Computed values

formula & space group & functional & formation energy referenced to the I-4 phases of Zr2GeSiO8 and Hf2GeSiO8 [meV atom⁻¹] \\
\hline
tetragonal HfZrGeSiO8 & I-4 & DFT-PBE & 0.874 \\